lithium antimony hexafluoride (LiSbF6) (R-3) by a search for hops corrected in HSE06 (with a learned potential, which alone relaxed some or all structures) (remark: here with no correction for the supercell's size) → migration barrier for F by vacancies in all three directions, by HSE06 0.57 eV
MgNi2F6 (P-31m), ion: F, by: vacancy, directions: 3 by a search for hops corrected in HSE06 (with a learned potential, which alone relaxed some or all structures) (remark: here with no correction for the supercell's size) → migration barrier for F by vacancies in all three directions, by HSE06 1.102 eV
SrNiF6 (R-3m) by a search for hops corrected in HSE06 (with a learned potential, which alone relaxed some or all structures) (remark: here with no correction for the supercell's size) → migration barrier for F by vacancies in all three directions, by HSE06 0.80 eV
BaFeF4 (Cmc2_1) by a search for hops corrected in HSE06 (with a learned potential, which alone relaxed some or all structures) (remark: here with no correction for the supercell's size) → migration barrier for F by vacancies in all three directions, by HSE06 0.553 eV